Task: estimate the HSE06-D3//r2SCAN+rVV10 result for AlEt3 adsorbed on amorphous SiO2 with 4.1 OH per nm² (molecular adsorption, coverage 0.69 nm⁻²) (remark: the same calculation in r2SCAN+rVV10 missed its lab check; one small patch, and a learned potential made the glass; counts from the monomer, though the vapour can be largely dimers; the surface is metastable, as it has a lower form; at best metastable, as a reacted form is lower in r2SCAN+rVV10).
Answer: adsorption energy (negative if bound) -1.23 eV